Computed values

DFT (PBEsol) run on tetragonal SrAcO2I (space group I4mm) finished: arithmetic mean of the Voigt and Reuss shear moduli = 17.18 GPa, polycrystalline Young's modulus (Hill) = 44.38 GPa, elastic constant C11 = 92.09 GPa, elastic constant C12 = 27.50 GPa
DFT (r2SCAN) run on Ra2SH2 (space group I4/mmm) finished: arithmetic mean of the Voigt and Reuss shear moduli = 15.35 GPa, polycrystalline Young's modulus (Hill) = 40.33 GPa, elastic constant C11 = 75.22 GPa, elastic constant C12 = 11.92 GPa, elastic constant C13 = 19.15 GPa, elastic constant C33 = 74.51 GPa
MACE-MPA-0 (machine-learned potential) run on monoclinic MoWPt4Ni3 (space group Cm) finished: arithmetic mean of the Voigt and Reuss shear moduli = 107.4 GPa, polycrystalline Young's modulus (Hill) = 285.6 GPa, max. Γ phonon freq. (computed cell) = 214.5 cm-1, mixing energy relative to W2Pt4Ni3 and Mo2Pt4Ni3 in the C2/m structure = -1.610 meV/atom, Poisson's ratio νH in the Hill approximation = 0.329, speed of sound (longitudinal, polycrystalline) = 5.098 km/s
PET-OMat-S (machine-learned potential) run on trigonal SrLaZn2Si2 (space group P-3m1) finished: arithmetic mean of the Voigt and Reuss shear moduli = 45.27 GPa, polycrystalline Young's modulus (Hill) = 108.7 GPa, elastic constant C11 = 143.6 GPa, elastic constant C12 = 29.10 GPa, elastic constant C13 = 30.16 GPa, elastic constant C33 = 90.46 GPa
MACE-MPA-0 (machine-learned potential) run on orthorhombic CrMo3Fe2 (space group Amm2) finished: arithmetic mean of the Voigt and Reuss shear moduli = 94.37 GPa, polycrystalline Young's modulus (Hill) = 246.9 GPa, max. Γ phonon freq. (computed cell) = 244.4 cm-1, Poisson's ratio νH in the Hill approximation = 0.308, speed of sound (longitudinal, polycrystalline) = 6.146 km/s, transverse acoustic velocity vT in polycrystalline form = 3.237 km/s
MACE-MPA-0 (machine-learned potential) run on orthorhombic Ba2HgAs2 (space group Cmc21) finished: arithmetic mean of the Voigt and Reuss shear moduli = 16.58 GPa, polycrystalline Young's modulus (Hill) = 42.17 GPa, Poisson's ratio νH in the Hill approximation = 0.272, speed of sound (longitudinal, polycrystalline) = 2.925 km/s, transverse acoustic velocity vT in polycrystalline form = 1.637 km/s, θD^el = 168.2 K
PET-OMat-S (machine-learned potential) run on tetragonal La2Co3CuAs4 (space group P-4m2) finished: arithmetic mean of the Voigt and Reuss shear moduli = 56.00 GPa, polycrystalline Young's modulus (Hill) = 144.0 GPa, elastic constant C11 = 184.1 GPa, elastic constant C12 = 64.42 GPa, elastic constant C13 = 84.07 GPa, elastic constant C33 = 174.2 GPa
EAM (force field) run on tetragonal Au5Ag2Cu (space group I4/mmm) finished: arithmetic mean of the Voigt and Reuss shear moduli = 35.32 GPa, polycrystalline Young's modulus (Hill) = 97.92 GPa, elastic constant C11 = 172.1 GPa, elastic constant C12 = 135.8 GPa, elastic constant C13 = 128.2 GPa, elastic constant C33 = 165.4 GPa
PET-MAD-S 1.6 (machine-learned potential) run on orthorhombic HfSnS4 (space group Imma) finished: arithmetic mean of the Voigt and Reuss shear moduli = 27.74 GPa, polycrystalline Young's modulus (Hill) = 68.87 GPa, max. Γ phonon freq. (computed cell) = 333.6 cm-1, mixing energy relative to SnS2 and HfS2 in the Fd-3m structure = 35.73 meV/atom, Poisson's ratio νH in the Hill approximation = 0.241, speed of sound (longitudinal, polycrystalline) = 4.025 km/s
hybrid DFT (HSE06) run on rhombohedral Cs4MgAsP (space group R3m) finished: arithmetic mean of the Voigt and Reuss shear moduli = 5.08 GPa, polycrystalline Young's modulus (Hill) = 13.40 GPa, mixing energy relative to Cs4MgAs2 and Cs4MgP2 in the R-3m structure = 0.681 meV/atom, Poisson's ratio νH in the Hill approximation = 0.319, speed of sound (longitudinal, polycrystalline) = 2.409 km/s, transverse acoustic velocity vT in polycrystalline form = 1.243 km/s
PET-MAD-S 1.6 (machine-learned potential) run on hexagonal Sr2Mg6Sn3 (space group P-62m) finished: arithmetic mean of the Voigt and Reuss shear moduli = 22.65 GPa, polycrystalline Young's modulus (Hill) = 55.65 GPa, elastic constant C11 = 64.39 GPa, elastic constant C12 = 21.77 GPa, elastic constant C13 = 15.34 GPa, elastic constant C33 = 73.59 GPa
PET-OMat-S (machine-learned potential) run on tetragonal Ti3Ni2 (space group P4/mmm) finished: arithmetic mean of the Voigt and Reuss shear moduli = 38.71 GPa, polycrystalline Young's modulus (Hill) = 106.2 GPa, elastic constant C11 = 172.0 GPa, elastic constant C12 = 115.8 GPa, elastic constant C13 = 123.7 GPa, elastic constant C33 = 167.2 GPa
MACE-MPA-0 (machine-learned potential) run on tetragonal FeIr3Rh12 (space group P4/mmm) finished: arithmetic mean of the Voigt and Reuss shear moduli = 160.8 GPa, polycrystalline Young's modulus (Hill) = 410.4 GPa, elastic constant C11 = 469.3 GPa, elastic constant C12 = 229.6 GPa, elastic constant C13 = 224.8 GPa, elastic constant C33 = 456.3 GPa
hybrid DFT (HSE06) run on cubic Nb4Co3IrPb4 (space group P-43m) finished: arithmetic mean of the Voigt and Reuss shear moduli = 67.00 GPa, polycrystalline Young's modulus (Hill) = 177.3 GPa, mixing energy relative to NbIrPb and NbCoPb in the F-43m structure = 15.14 meV/atom, Poisson's ratio νH in the Hill approximation = 0.323, speed of sound (longitudinal, polycrystalline) = 4.678 km/s, transverse acoustic velocity vT in polycrystalline form = 2.391 km/s
PET-OMat-S (machine-learned potential) run on cubic Mn4Rh4CoIr3Si4 (space group P-43m) finished: arithmetic mean of the Voigt and Reuss shear moduli = 37.73 GPa, polycrystalline Young's modulus (Hill) = 106.8 GPa, max. Γ phonon freq. (computed cell) = 329.8 cm-1, mixing energy relative to MnRhCoSi and MnRhIrSi in the F-43m structure = -5.438 meV/atom, Poisson's ratio νH in the Hill approximation = 0.415
PET-MAD-S 1.6 (machine-learned potential) run on orthorhombic CsRbS2 (space group Imm2) finished: arithmetic mean of the Voigt and Reuss shear moduli = 5.25 GPa, polycrystalline Young's modulus (Hill) = 14.08 GPa, Poisson's ratio νH in the Hill approximation = 0.342